DFT results

At the GGA-PBE level, CrTiSb2 (P-3m1, trigonal) (remark: doubtful) shows a density of states within about 0.2 eV of the Fermi level of 0.501 states/eV per atom and a spin polarisation near the Fermi level of -11.85 %.
At the PW91 level, Fe2SSe (P4/nmm, tetragonal) (remark: doubtful) shows a density of states within about 0.2 eV of the Fermi level of 0.641 states/eV per atom.
According to GGA-PBE, SiIn (Fm-3m, cubic) has a density of states within about 0.2 eV of the Fermi level of 0.476 states/eV per atom and a mean Fermi velocity of 12.39 10⁵ m/s.
According to GGA-PBEsol, LaMgGa (P-6m2) has a density of states within about 0.2 eV of the Fermi level of 0.951 states/eV per atom and a mean Fermi velocity of 2.917 10⁵ m/s.